According to HSEsol, half-Heusler lithium zinc arsenide (F-43m) has a magnetic moment of 0.00 μ_B/atom.